Calculated properties

crystal	symmetry	case	functional	remark	result
L12 LuAl3	-	-	r2SCAN	not checked against measurements	Lu s contribution to the projected density of states at the Fermi level 2 %; percentage Lu p character of the projected density of states at the Fermi level 1 %; Lu d contribution to the projected density of states at the Fermi level 39 %; Al s contribution to the projected density of states at the Fermi level 9 %; percentage Al p character of the projected density of states at the Fermi level 46 %; Al d contribution to the projected density of states at the Fermi level 3 %
α-Al2O3	R-3c	Ge on Al's site, charge -2, spin 1/2, about C3 symmetry, nucleus: Al with 6 O at 1.78 to 2.00 Å, 4.04 Å from the atom with the most spin, mean of 3 alike	HSE06	this charge is never the stable one	quadrupole coupling constant C_Q(²⁷Al) -6.47 MHz; nuclear quadrupole coupling asymmetry η 0.49; net spin within the atom's Voronoi cell 0.001 electrons; p-orbital spin population in the atom's PAW sphere 0.001 electrons
N2 adsorbed on H-terminated Ge(100)-(2×1) with one H per dimer atom	-	coverage 0.78 per nm², intact	r2SCAN+rVV10	not checked against measurements	adsorption energy E_ads (negative = exothermic) -0.12 eV
NiSi	Pnma, No. 62	Cu in solid solution, rich limits set by the pure elements or spontaneous vacancies, ignoring other compounds	PBEsol on r2SCAN geometries	the same calculation in r2SCAN missed its lab check	Q (V_Ni mechanism, equilibrium, Ni-rich, from the most stable site) 5.73 eV; equilibrium activation energy for diffusion by the Si vacancy mechanism, relative to its most stable site (Ni-rich limit) 2.23 eV; equilibrium activation energy for diffusion by the Ni vacancy mechanism, relative to its most stable site (Si-rich limit) 3.29 eV; Q (V_Si mechanism, equilibrium, Si-rich, from the most stable site) 4.52 eV